First-principles data

Q: What does r²SCAN ΔSCF on r²SCAN+rVV10 geometries give for an N atom (in N2O; bonded to N, and to C of the surface) of reacted N2O (turned into CH3N2O (with CH3 from the slab, on Si)) on CH3-capped (101) facet of SiO2 in the α-cristobalite phase with 4.9 Si–CH3 bonds per nm² (surface concentration Γ = 0.61 nm⁻²) (remark: its lab check passed, but had no case like this; other products may be lower; less sure, as electrons probably drifted into a level that the hole pulls down)?
A: The N 1s XPS peak position on a binding-energy scale zeroed at the adsorbate-free surface's vacuum level and calibrated with one measured line is 405.70 eV.

Task: estimate the r²SCAN ΔSCF on r²SCAN+rVV10 geometries result for a surface N atom (bonded to 3 H and Si; donating an H bond to N, donating an H bond to O, donating an H bond to S; level with the adsorbate-free surface's top heavy atom) beside reacted MeSO3H (split into CH3O3S (with no bond to the surface) and H (on N)) on β-Si3N4(0001) with 6.0 NH2 and 6.0 NH per nm² (coverage 0.67 per nm²) (remark: its lab check passed, but had no case like this; other products may be lower).
Answer: N 1s XPS peak position on a binding-energy scale zeroed at the adsorbate-free surface's vacuum level and calibrated with one measured line 404.36 eV, N 1s CLS relative to the substrate component 3.94 eV, initial-state contribution to the N 1s core-level shift relative to the substrate peak 2.87 eV and core-hole screening contribution to the N 1s BE shift relative to the substrate signal 1.07 eV